Compound & Symmetry & Functional & Result \\
\hline
intermetallic Ti5ZnAl2 & I4/mmm, #139 & r2SCAN & dNN(Ti–Al) 2.81 angstrom; dNN(Ti–Zn) 2.83 angstrom \\
platinum indium gallium germanide (PtIn3Ga3Ge2) & P-62m, #189 & r2SCAN & dNN(Pt–Ga) 2.68 angstrom; dNN(Ga–Ge) 2.75 angstrom; dNN(Pt–In) 2.79 angstrom \\
sodium calcium bismuth oxide (NaCaBiO3) & C2/c, #15 & r2SCAN & dNN(Ca–O) 2.36 angstrom; dNN(Bi–O) 2.38 angstrom; dNN(Na–O) 2.44 angstrom \\
C24H24MnN6O4 & P-1, #2 & r2SCAN+rVV10 & dNN(H–C) 1.08 angstrom; dNN(C–O) 1.26 angstrom; dNN(N–C) 1.32 angstrom; shortest C–C distance 1.38 angstrom; dNN(Mn–O) 2.15 angstrom \\
tantalum nickel arsenide (TaNi7As2) & I4/mmm, #139 & r2SCAN & dNN(Ni–As) 2.34 angstrom; shortest Ni–Ni distance 2.56 angstrom; dNN(Ta–Ni) 2.56 angstrom \\
intermetallic Ta5Sn & Cmmm, #65 & r2SCAN & shortest Ta–Ta distance 2.83 angstrom; dNN(Ta–Sn) 2.89 angstrom \\
cesium potassium magnesium hydride (Cs2KMg2H7) & I4/mmm, #139 & r2SCAN & dNN(Mg–H) 1.94 angstrom; dNN(K–H) 2.85 angstrom; dNN(Cs–H) 2.96 angstrom \\
BaNi4As3 & P4/mmm & r2SCAN & dNN(Ni–As) 2.33 angstrom; dNN(Ba–As) 3.39 angstrom \\